Relaxed structures from a DFT study of As on Ga's site near the interface of Al2O3 on cation-terminated In0.5Ga0.5As(001)

They can include metastable forms and reference structures, such as a clean host or a free molecule. Learned potentials proposed many of the starting structures, and made any amorphous part.

A periodic cell (Al58As49Ga27H2In28O98), relaxed in HSE06:
262
Lattice="11.849 0 0 0 11.7451 0 0.4268 0.5867 31.418" pbc="T T T"
In 6.495 5.634 0.026
In 0.473 0.111 0.068
Ga 9.075 3.139 0.086
O 7.866 10.591 0.128
Ga 2.654 3.295 0.235
In 11.417 6.598 0.274
In 6.136 0.048 0.473
Ga 2.903 9.159 0.836
Ga 8.957 9.263 0.84
As 4.402 4.697 1.525
As 7.66 1.79 1.665
As 10.27 4.686 1.656
As 1.692 1.646 1.829
As 1.554 7.445 1.817
As 7.537 7.438 1.754
As 10.56 10.743 1.881
As 4.439 10.587 2.009
In 0.053 3.184 3.124
In 5.944 3.231 3.091
Ga 9.037 0.328 3.227
Ga 3.118 6.047 3.182
Ga 8.9 6.036 3.244
In 6.008 8.922 3.295
In 0.091 9.077 3.316
Ga 3.022 0.305 3.394
As 1.712 4.583 4.627
As 7.659 10.485 4.626
As 4.492 1.742 4.717
As 10.342 1.783 4.721
As 7.549 4.579 4.7
As 4.364 7.531 4.74
As 10.331 7.512 4.675
As 1.706 10.492 4.793
In 6.059 0.181 6.134
In 0.125 6.059 6.119
Ga 8.985 9.002 6.129
In 11.915 0.245 6.172
Ga 3.062 3.154 6.155
Ga 8.95 3.164 6.193
In 6.007 6.075 6.182
Ga 3.05 9.014 6.233
As 7.624 1.644 7.644
As 1.705 1.678 7.632
As 4.425 4.591 7.64
As 10.374 4.605 7.623
As 1.684 7.514 7.65
As 7.622 7.552 7.628
As 10.35 10.449 7.607
As 4.459 10.479 7.64
Ga 3.067 0.189 9.093
In 6.021 3.116 9.102
In 11.941 3.114 9.116
Ga 3.069 6.045 9.099
Ga 9.017 6.076 9.078
In 6.023 8.996 9.123
In 11.922 8.978 9.103
Ga 8.99 11.891 9.086
As 7.66 4.588 10.529
As 1.686 10.445 10.544
As 4.444 1.637 10.573
As 10.385 1.565 10.555
As 1.693 4.599 10.567
As 4.455 7.474 10.573
As 10.371 7.495 10.608
As 7.631 10.444 10.589
Ga 3.057 3.114 11.999
Ga 9.016 3.067 11.954
In 6.117 6.055 12.049
Ga 3.038 8.939 11.974
In 11.993 6.044 12.102
Ga 8.973 8.946 12.057
In 11.947 11.845 12.092
In 6.068 11.946 12.056
As 10.427 4.425 13.447
As 4.493 4.554 13.437
As 4.441 10.38 13.385
As 1.707 1.642 13.47
As 7.657 1.711 13.513
As 7.704 7.456 13.607
As 1.711 7.56 13.578
As 10.331 10.355 13.559
Ga 3.066 11.829 14.801
Ga 3.192 6.049 14.886
In 6.004 8.985 14.931
Ga 9.015 11.944 14.938
In 5.978 3.099 15.015
Ga 9.127 5.818 14.968
In 11.955 3.011 15.052
In 11.768 8.785 15.138
As 4.53 1.351 16.334
As 1.943 4.469 16.288
As 1.57 10.535 16.259
As 7.355 10.752 16.357
As 7.663 4.476 16.504
As 4.523 7.485 16.488
As 10.415 1.463 16.562
As 10.351 7.101 16.624
Ga 3.156 2.812 17.644
Ga 2.861 8.949 17.581
As 8.931 9.444 17.672
In 6.646 6.532 17.776
In 0.557 5.922 17.855
Ga 8.903 2.801 17.979
In 0.545 0.387 18.108
O 1.439 7.828 18.206
In 6.067 0.454 18.349
O 7.625 8.359 18.435
O 1.637 2.146 18.591
O 7.837 1.539 18.946
O 4.392 3.376 18.931
H 9.688 3.691 18.989
O 2.972 10.015 19.04
O 8.641 10.446 19.241
O 3.454 6.091 19.499
O 4.327 0.775 19.632
O 0.71 4.754 19.675
Al 4.657 4.907 19.735
Al 0.938 8.464 19.732
O 5.756 10.361 19.715
O 6.15 5.934 19.755
O 11.283 9.364 19.844
Al 7.22 9.438 19.859
Al 1.173 3.068 20.024
O 11.694 11.806 20.039
Al 4.03 10.835 20.131
Al 10.185 10.797 20.217
Al 4.398 2.326 20.585
O 11.841 7.171 20.633
Al 8.034 1.555 20.764
O 11.513 2.609 20.808
O 6.298 2.26 20.918
O 2.268 8.37 20.915
O 2.625 3.043 21.05
Al 3.152 6.882 20.971
O 9.611 0.621 21.15
Al 0.48 5.618 21.186
O 7.185 8.292 21.227
O 4.813 4.115 21.342
Al 6.218 6.768 21.354
O 8.586 3.19 21.488
Al 10.891 8.492 21.456
O 9.495 9.719 21.504
Al 11.462 0.965 21.676
O 3.216 10.693 21.804
Al 10.321 3.376 21.914
Al 6.732 3.76 21.911
O 2.144 5.723 21.932
O 7.375 11.99 21.928
O 4.583 7.008 21.983
O 4.322 1.298 22.192
O 10.964 5.022 22.171
O 1.287 1.016 22.402
Al 3.085 4.172 22.405
O 6.961 5.514 22.359
Al 2.158 9.327 22.418
O 9.83 7.497 22.506
O 0.325 9.185 22.51
Al 6.01 1.163 22.606
Al 8.424 8.658 22.57
Al 2.903 0.431 22.822
Al 9 11.545 22.825
O 10.882 11.534 23.063
O 11.036 2.398 23.223
O 6.552 2.765 23.358
Al 10.291 6.104 23.471
O 1.629 3.83 23.592
O 2.872 8.159 23.593
O 4.174 4.829 23.67
O 8.527 10.047 23.742
Al 1.091 2.141 23.802
Al 3.819 6.635 23.793
Al 11.842 10.326 23.845
O 8.859 1.237 23.948
O 7.578 7.76 23.884
Al 7.3 6.047 24.049
O 1.815 10.398 24.061
O 8.975 5.247 24.237
O 6.192 0.526 24.377
O 2.817 1.35 24.369
O 11.761 6.429 24.419
Al 7.354 1.839 24.598
Al 1.197 5.18 24.718
O 5.273 6.864 24.752
Al 10.332 1.738 24.887
Al 2.412 9.029 25.065
O 12.11 1.527 25.226
Al 5.047 4.734 25.228
O 6.814 4.846 25.239
O 2.647 6.003 25.238
Al 8.174 8.999 25.153
O 11.039 9.618 25.237
O 6.36 9.607 25.435
O 9.485 7.629 25.568
Al 8.554 4.197 25.71
Al 11.412 7.833 25.705
O 10.255 3.416 25.773
Al 3.714 1.529 25.889
Al 5.405 8.212 25.915
Al 6.094 11.295 25.859
O 4.633 3.1 25.951
O 7.849 2.578 26.06
O 1.26 8.366 26.19
O 3.733 8.819 26.187
O 9.768 0.555 26.27
O 1.046 4.368 26.294
O 4.597 11.877 26.546
O 8.615 9.756 26.726
Al 10.302 10.564 26.705
Al 0.756 1.106 26.832
O 4.542 5.416 26.899
Al 2.635 5.16 27.008
O 11.158 6.615 27.043
O 2.41 1.54 27.123
Al 11.437 3.716 27.082
Al 9.394 6.699 27.06
O 6.601 7.517 27.082
O 12.107 11.235 27.054
O 6.964 12.111 27.212
O 8.737 5.092 27.254
Al 8.48 1.333 27.366
Al 2.619 8.153 27.568
Al 4.863 3.722 27.718
O 11.565 2.119 27.862
O 1.941 6.511 27.966
Al 5.619 6.375 28.116
Al 7.662 8.876 28.056
O 3.113 3.865 28.195
O 10.856 9.49 28.205
Al 12.134 6.249 28.434
O 4.194 7.622 28.362
Al 5.438 12.184 28.361
O 4.921 2.157 28.46
O 8.793 2.715 28.523
O 6.277 4.66 28.454
O 8.887 7.501 28.478
O 6.105 9.736 28.477
Al 0.392 10.46 28.601
Al 8.014 4.26 28.715
O 11.775 4.538 28.677
O 1.99 9.585 28.657
Al 3.094 2.009 28.757
O 9.251 12.101 28.823
O 3.741 11.954 29.148
Al 10.594 1.432 29.222
Al 5.209 8.591 29.424
Al 10.026 8.509 29.458
O 8.487 9.547 29.519
O 11.473 7.22 29.675
Al 3.052 10.518 29.746
O 11.775 11.803 29.712
O 6.167 7.124 29.755
Al 8.083 11.197 29.781
O 6.536 12.083 29.838
O 1.723 2.16 29.906
Al 0.639 3.56 30.014
O 8.303 4.762 30.441
O 10.887 2.706 30.549
O 4.18 9.4 30.565
H 4.12 3.24 30.671
O 1.491 4.652 31.077
O 10.452 8.793 31.191
O 2.153 10.794 31.229

A periodic cell (Al58As49Ga27H2In28O98, charge -1, net moment 1 μB), relaxed in HSE06:
262
Lattice="11.849 0 0 0 11.7451 0 0.4268 0.5867 31.418" pbc="T T T"
In 6.501 5.637 0.025
In 0.48 0.118 0.068
Ga 9.078 3.141 0.077
O 7.862 10.591 0.122
Ga 2.657 3.301 0.232
In 11.42 6.605 0.269
In 6.138 0.056 0.469
Ga 2.91 9.168 0.837
Ga 8.959 9.27 0.833
As 4.404 4.707 1.522
As 7.662 1.8 1.658
As 10.271 4.694 1.65
As 1.695 1.657 1.83
As 7.54 7.448 1.752
As 1.556 7.456 1.813
As 10.561 10.753 1.874
As 4.443 10.599 2.009
In 0.057 3.199 3.125
In 5.947 3.244 3.09
Ga 9.04 0.343 3.222
Ga 8.905 6.049 3.243
Ga 3.12 6.06 3.18
In 6.015 8.936 3.297
In 0.095 9.09 3.314
Ga 3.026 0.318 3.397
As 1.715 4.6 4.625
As 7.663 10.506 4.622
As 4.496 1.757 4.717
As 10.343 1.798 4.716
As 7.551 4.595 4.696
As 4.365 7.546 4.733
As 10.335 7.528 4.672
As 1.708 10.506 4.791
In 6.064 0.199 6.141
In 0.13 6.078 6.124
Ga 8.991 9.027 6.128
In 11.916 0.263 6.172
Ga 3.067 3.172 6.157
Ga 8.953 3.182 6.193
In 6.006 6.09 6.181
Ga 3.054 9.029 6.234
As 1.706 1.697 7.624
As 7.628 1.667 7.646
As 4.427 4.609 7.641
As 10.376 4.626 7.618
As 7.619 7.581 7.612
As 4.463 10.493 7.637
As 10.354 10.474 7.61
As 1.688 7.534 7.652
Ga 3.068 0.207 9.089
Ga 8.994 0.173 9.1
In 6.027 3.139 9.114
In 11.945 3.133 9.116
Ga 3.074 6.065 9.11
Ga 9.015 6.112 9.065
In 6.029 9.015 9.132
In 11.932 9.007 9.112
As 7.66 4.638 10.516
As 1.7 10.47 10.549
As 4.445 1.648 10.563
As 10.389 1.599 10.563
As 1.692 4.618 10.565
As 4.464 7.494 10.579
As 10.359 7.531 10.592
As 7.635 10.466 10.592
Ga 9.022 3.135 11.947
Ga 3.061 3.123 11.995
Ga 3.058 8.967 11.993
In 6.127 6.085 12.078
In 11.976 6.076 12.082
Ga 8.975 8.974 12.08
In 11.952 11.866 12.101
In 6.056 11.953 12.064
As 4.49 4.561 13.423
As 4.473 10.377 13.425
As 1.714 1.66 13.471
As 7.642 1.772 13.455
As 10.412 4.5 13.461
As 1.688 7.583 13.545
As 7.708 7.492 13.633
As 10.333 10.39 13.572
Ga 3.17 6.072 14.842
Ga 3.071 11.834 14.811
Ga 9.002 0.295 14.89
In 5.975 3.109 15.018
In 11.97 3.08 15.027
Ga 9.132 5.887 15.041
In 6.045 9.002 15.039
In 11.782 8.806 15.159
As 4.55 1.339 16.337
As 1.976 4.471 16.274
As 1.594 10.533 16.278
As 4.483 7.43 16.438
As 7.423 10.841 16.351
As 10.418 1.55 16.507
As 7.643 4.481 16.507
As 10.351 7.195 16.711
As 9.305 9.884 17.483
Ga 3.146 2.777 17.636
Ga 2.888 8.907 17.575
In 0.55 5.905 17.825
In 6.56 6.466 17.803
In 0.459 0.394 18.048
Ga 8.896 2.825 17.975
O 1.454 7.805 18.211
In 6.093 0.436 18.374
O 7.237 8.239 18.362
O 1.613 2.13 18.565
O 7.869 1.532 18.95
O 4.363 3.34 18.941
H 9.687 3.706 18.986
O 3.104 9.938 19.031
O 8.706 10.299 19.197
O 3.464 6.067 19.502
O 4.312 0.761 19.627
O 0.716 4.735 19.665
Al 0.935 8.41 19.737
Al 7.196 9.302 19.691
O 5.839 10.428 19.75
Al 4.637 4.857 19.757
O 6.153 5.793 19.799
O 11.316 9.34 19.877
Al 1.167 3.046 20.004
O 11.687 11.789 20.005
Al 4.088 10.815 20.13
Al 10.189 10.755 20.195
Al 4.378 2.295 20.585
O 11.843 7.144 20.657
Al 8.046 1.544 20.765
O 11.512 2.587 20.804
O 6.297 2.251 20.907
O 2.269 8.348 20.915
Al 3.166 6.868 20.966
O 9.62 0.599 21.137
O 2.6 3.012 21.053
Al 0.494 5.589 21.18
O 7.205 8.264 21.196
Al 6.239 6.743 21.323
O 4.774 4.066 21.37
O 8.593 3.176 21.49
Al 10.902 8.482 21.473
O 9.527 9.73 21.532
Al 11.468 0.932 21.641
O 3.23 10.672 21.8
Al 10.326 3.357 21.911
Al 6.731 3.75 21.895
O 2.156 5.707 21.933
O 7.393 12.008 21.947
O 4.6 6.992 21.976
O 4.325 1.276 22.193
O 10.974 5.002 22.169
O 1.285 0.99 22.396
Al 3.093 4.148 22.401
O 6.96 5.495 22.363
Al 2.17 9.313 22.408
O 9.826 7.489 22.509
Al 8.409 8.656 22.539
O 0.341 9.163 22.534
Al 6.014 1.161 22.598
Al 9.014 11.523 22.805
Al 2.904 12.153 22.818
O 10.897 11.532 23.064
O 11.044 2.404 23.233
O 6.559 2.762 23.351
Al 10.299 6.091 23.454
O 1.634 3.816 23.594
O 2.884 8.151 23.591
O 4.171 4.822 23.676
O 8.518 10.039 23.735
Al 1.081 2.129 23.784
Al 3.829 6.625 23.771
Al 11.856 10.325 23.843
O 8.876 1.219 23.948
O 7.574 7.753 23.878
Al 7.316 6.037 24.036
O 1.831 10.396 24.064
O 8.986 5.239 24.237
O 6.194 0.528 24.38
O 2.82 1.34 24.363
O 11.762 6.42 24.416
Al 7.371 1.83 24.579
Al 1.201 5.169 24.71
O 5.264 6.855 24.758
Al 10.34 1.731 24.88
Al 2.419 9.02 25.059
Al 8.176 8.993 25.137
O 12.117 1.521 25.224
Al 5.051 4.748 25.226
O 6.821 4.852 25.242
O 2.644 5.996 25.241
O 11.046 9.617 25.236
O 6.359 9.607 25.436
O 9.486 7.629 25.565
Al 8.556 4.192 25.707
Al 11.414 7.827 25.692
O 10.254 3.407 25.781
Al 3.719 1.532 25.876
Al 5.406 8.208 25.905
Al 6.101 11.298 25.856
O 7.851 2.571 26.048
O 4.632 3.108 25.953
O 1.263 8.362 26.186
O 3.736 8.815 26.191
O 9.776 0.552 26.278
O 1.044 4.366 26.294
O 4.606 11.886 26.549
O 8.616 9.753 26.717
Al 10.305 10.559 26.695
Al 0.764 1.104 26.826
O 4.542 5.42 26.905
Al 2.634 5.161 26.998
O 11.158 6.617 27.04
O 2.416 1.54 27.118
Al 11.439 3.71 27.079
Al 9.395 6.699 27.053
O 6.595 7.521 27.086
O 12.117 11.233 27.053
O 6.971 12.107 27.218
O 8.737 5.094 27.25
Al 8.484 1.338 27.362
Al 2.62 8.151 27.565
Al 4.861 3.726 27.715
O 11.575 2.116 27.865
O 1.942 6.51 27.966
Al 7.661 8.879 28.046
Al 5.614 6.379 28.118
O 3.11 3.866 28.194
O 10.857 9.493 28.203
Al 12.134 6.248 28.428
O 4.19 7.624 28.374
Al 5.439 12.191 28.355
O 4.923 2.163 28.465
O 8.78 2.72 28.518
O 6.273 4.666 28.459
O 8.887 7.502 28.473
O 6.109 9.739 28.483
Al 0.397 10.457 28.596
Al 3.096 2.012 28.75
Al 8.01 4.266 28.709
O 11.772 4.538 28.676
O 1.992 9.583 28.66
O 9.253 12.109 28.831
O 3.742 11.956 29.145
Al 10.609 1.421 29.222
Al 5.212 8.595 29.426
Al 10.026 8.511 29.451
O 8.489 9.551 29.511
O 11.473 7.221 29.671
Al 3.055 10.52 29.745
O 11.784 11.798 29.713
O 6.168 7.128 29.759
Al 8.079 11.199 29.773
O 6.533 12.087 29.837
O 1.728 2.161 29.906
Al 0.643 3.562 30.007
O 8.308 4.769 30.437
O 10.892 2.704 30.546
O 4.186 9.407 30.568
H 4.126 3.248 30.671
O 1.493 4.655 31.073
O 10.453 8.798 31.184
O 2.16 10.802 31.229

A periodic cell (Al58As49Ga27H2In28O98, charge -2), relaxed in HSE06:
262
Lattice="11.849 0 0 0 11.7451 0 0.4268 0.5867 31.418" pbc="T T T"
In 6.503 5.639 0.025
In 0.486 0.118 0.072
Ga 9.079 3.141 0.069
O 7.86 10.592 0.118
Ga 2.66 3.305 0.232
In 11.421 6.608 0.266
In 6.14 0.061 0.466
Ga 2.914 9.172 0.839
Ga 8.959 9.272 0.829
As 4.405 4.713 1.521
As 10.271 4.697 1.644
As 7.663 1.807 1.654
As 1.698 1.664 1.83
As 1.556 7.461 1.811
As 7.541 7.454 1.75
As 10.561 10.757 1.87
As 4.446 10.607 2.008
In 0.06 3.209 3.125
In 5.95 3.252 3.092
Ga 9.043 0.352 3.22
Ga 3.122 6.067 3.18
Ga 8.909 6.056 3.241
In 6.02 8.946 3.3
In 0.097 9.098 3.315
Ga 3.03 0.326 3.398
As 1.717 4.611 4.624
As 7.667 10.52 4.621
As 4.499 1.765 4.716
As 10.344 1.81 4.711
As 7.554 4.606 4.693
As 10.338 7.535 4.669
As 4.367 7.555 4.729
As 1.711 10.516 4.788
In 6.069 0.212 6.149
In 0.135 6.09 6.129
Ga 8.996 9.04 6.128
In 11.919 0.276 6.171
Ga 3.071 3.183 6.159
Ga 8.957 3.194 6.195
In 6.01 6.103 6.183
Ga 3.058 9.039 6.236
As 1.71 1.709 7.621
As 7.631 1.685 7.647
As 4.431 4.622 7.638
As 10.379 4.639 7.617
As 7.618 7.601 7.605
As 4.468 10.501 7.636
As 10.36 10.487 7.604
As 1.692 7.549 7.652
Ga 3.073 0.218 9.091
Ga 8.998 0.185 9.102
In 11.947 3.143 9.122
In 6.034 3.16 9.123
Ga 3.08 6.079 9.115
Ga 9.019 6.137 9.061
In 6.031 9.027 9.147
In 11.944 9.032 9.117
As 7.663 4.673 10.511
As 10.39 1.608 10.561
As 4.452 1.658 10.555
As 1.696 4.631 10.559
As 4.466 7.505 10.588
As 10.356 7.567 10.581
As 1.716 10.485 10.559
As 7.638 10.484 10.595
Ga 9.027 3.164 11.935
Ga 3.066 3.128 11.994
Ga 3.072 8.98 12.023
In 6.141 6.114 12.103
In 11.975 6.108 12.06
Ga 8.98 9 12.101
In 11.955 11.877 12.111
In 6.051 11.962 12.075
As 7.636 1.804 13.432
As 10.412 4.545 13.431
As 4.5 4.567 13.41
As 1.717 1.673 13.467
As 1.673 7.592 13.546
As 4.498 10.379 13.457
As 10.34 10.415 13.59
As 7.718 7.522 13.657
Ga 3.176 6.082 14.825
Ga 3.055 11.825 14.82
Ga 9.027 0.377 14.881
In 5.955 3.099 15.025
In 12.01 3.173 14.995
Ga 9.159 5.908 15.062
In 6.121 9.071 15.126
In 11.762 8.795 15.196
As 4.546 1.313 16.338
As 2.036 4.469 16.279
As 1.569 10.537 16.291
As 10.431 1.691 16.449
As 4.478 7.458 16.395
As 7.531 10.927 16.402
As 7.628 4.487 16.488
As 10.311 7.221 16.781
As 9.442 10.01 17.523
Ga 3.113 2.709 17.645
Ga 2.869 8.889 17.566
In 0.508 5.855 17.786
In 6.506 6.442 17.782
In 0.261 0.343 18.009
Ga 8.886 2.866 17.975
O 1.449 7.773 18.203
O 7.1 8.231 18.345
In 6.115 0.43 18.381
O 1.571 2.079 18.55
O 4.339 3.31 18.943
O 7.888 1.557 18.957
H 9.669 3.754 18.991
O 3.157 9.889 19.025
O 8.692 10.239 19.244
O 3.48 6.054 19.492
O 4.307 0.747 19.621
O 0.726 4.701 19.662
Al 4.632 4.827 19.748
Al 0.916 8.363 19.726
Al 7.183 9.281 19.669
O 6.158 5.746 19.797
O 5.855 10.442 19.781
O 11.308 9.302 19.888
Al 1.159 3.006 19.987
O 11.702 11.747 20.043
Al 4.098 10.8 20.122
Al 10.183 10.73 20.18
Al 4.365 2.274 20.578
O 11.84 7.116 20.679
Al 8.054 1.534 20.766
O 11.508 2.561 20.81
O 6.294 2.234 20.908
Al 3.169 6.858 20.948
O 2.256 8.329 20.907
O 9.622 0.591 21.144
O 2.59 2.986 21.051
Al 0.503 5.557 21.168
O 7.217 8.241 21.187
Al 6.243 6.726 21.301
O 4.765 4.046 21.368
O 8.591 3.167 21.498
Al 10.906 8.47 21.484
Al 11.471 0.901 21.632
O 9.551 9.739 21.572
O 3.226 10.659 21.797
Al 10.327 3.336 21.91
Al 6.727 3.738 21.885
O 2.167 5.694 21.926
O 4.603 6.984 21.964
O 7.397 12.003 21.955
O 4.321 1.261 22.194
O 10.981 4.98 22.166
O 1.28 0.976 22.407
Al 3.094 4.131 22.389
O 6.959 5.483 22.357
Al 2.167 9.3 22.395
O 9.821 7.475 22.513
Al 8.408 8.65 22.536
O 0.343 9.15 22.548
Al 6.013 1.154 22.586
Al 9.02 11.504 22.797
Al 2.901 12.14 22.817
O 10.899 11.538 23.093
O 11.044 2.412 23.251
O 6.555 2.756 23.348
Al 10.306 6.071 23.439
O 1.637 3.807 23.593
O 2.884 8.141 23.585
O 4.169 4.815 23.67
Al 3.831 6.616 23.743
O 8.505 10.031 23.743
Al 1.073 2.124 23.78
Al 11.86 10.319 23.847
O 7.568 7.743 23.88
O 8.876 1.205 23.95
Al 7.33 6.024 24.022
O 1.834 10.389 24.071
O 8.993 5.228 24.236
O 6.188 0.524 24.382
O 2.822 1.331 24.364
O 11.759 6.408 24.417
Al 7.371 1.822 24.567
Al 1.202 5.158 24.704
O 5.248 6.844 24.758
Al 10.342 1.719 24.873
Al 2.418 9.006 25.052
Al 8.17 8.984 25.135
O 12.119 1.523 25.231
Al 5.048 4.76 25.22
O 6.821 4.854 25.238
O 2.642 5.984 25.242
O 11.045 9.609 25.24
O 6.352 9.601 25.441
O 9.48 7.625 25.569
Al 8.553 4.184 25.705
Al 11.409 7.817 25.686
O 10.247 3.396 25.792
Al 3.722 1.532 25.87
Al 5.401 8.199 25.897
Al 6.103 11.295 25.855
O 7.843 2.564 26.042
O 4.628 3.113 25.953
O 1.261 8.351 26.184
O 3.732 8.807 26.191
O 9.777 0.546 26.284
O 1.04 4.359 26.293
O 4.61 11.889 26.555
O 8.611 9.747 26.717
Al 10.302 10.552 26.689
Al 0.769 1.098 26.825
O 4.538 5.422 26.908
Al 2.63 5.158 26.991
O 11.153 6.612 27.04
O 2.421 1.536 27.118
Al 11.439 3.699 27.077
Al 9.39 6.695 27.053
O 6.585 7.52 27.088
O 12.12 11.228 27.053
O 8.727 5.093 27.248
O 6.975 12.099 27.223
Al 8.482 1.339 27.358
Al 2.617 8.145 27.562
Al 4.857 3.727 27.71
O 11.581 2.108 27.871
O 1.939 6.504 27.966
Al 7.657 8.877 28.044
Al 5.605 6.379 28.12
O 3.106 3.864 28.193
O 10.855 9.49 28.202
Al 12.13 6.242 28.425
O 4.183 7.622 28.382
Al 5.439 12.193 28.351
O 4.923 2.165 28.466
O 8.758 2.721 28.515
O 6.265 4.668 28.464
O 8.883 7.498 28.474
O 6.108 9.739 28.489
Al 0.398 10.45 28.593
Al 3.096 2.01 28.747
Al 8.001 4.268 28.707
O 11.769 4.533 28.675
O 1.993 9.578 28.662
O 9.255 12.114 28.838
O 3.742 11.955 29.145
Al 10.623 1.405 29.226
Al 10.023 8.509 29.448
Al 5.21 8.594 29.427
O 8.489 9.551 29.509
O 11.471 7.218 29.668
Al 3.055 10.519 29.744
O 11.791 11.787 29.716
O 6.165 7.128 29.761
Al 8.075 11.2 29.768
O 6.53 12.089 29.836
O 1.73 2.157 29.906
Al 0.645 3.558 30.003
O 8.307 4.773 30.433
O 10.894 2.698 30.543
O 4.186 9.408 30.57
H 4.126 3.252 30.669
O 1.494 4.653 31.067
O 10.454 8.8 31.18
O 2.163 10.803 31.231
